Calculated properties

With r²SCAN+rVV10, we obtain for a polar o-phase (Pca21) Hf<sub>0.5</sub>Zr<sub>0.5</sub>O<sub>2</sub> (111) layer between two grounded Pt (111) contacts (6 cation planes thick, ordered alloy, fcc Pt strained to fit the film, abrupt single-domain model, polarization counted from cubic fluorite, with 1/2 O added for each outermost cation at its top interface, polarized toward the top interface, at the interface that the polarization points toward) (remark: not checked against measurements; an electrode reconstructed; the film became distorted at an interface; the film reconstructed here) a number of contacts from film Zr to electrode Pt, normalized by interface area of 11.0 per nm², a shortest Zr(film)–Pt(electrode) distance of 3.28 angstrom and a mean contact distance between the film's zirconium and the electrode's platinum atoms of 3.49 angstrom.